1. orthorhombic Ge<sub>19</sub>S<sub>22</sub> in Amm2: r2SCAN+D4 density 3.43 g/cm³, energy above competing phases 31 meV/atom
2. Sr8Ni7H24 in I4/mmm: DFT-r2SCAN density 4.73 g/cm³, energy above competing phases 7 meV/atom, cohesive energy 3.13 eV/atom, states at Fermi level 0.16 per eV per atom
3. rhombohedral Mg<sub>2</sub>Pt<sub>3</sub>O<sub>8</sub> in R-3m: DFT-r2SCAN density 8.23 g/cm³, energy above competing phases 152 meV/atom, cohesive energy 4.54 eV/atom
4. hexagonal Li<sub>2</sub>PdPt in P-6m2: DFT-r2SCAN density 9.60 g/cm³, energy above competing phases 2 meV/atom, cohesive energy 3.76 eV/atom, states at Fermi level 0.29 per eV per atom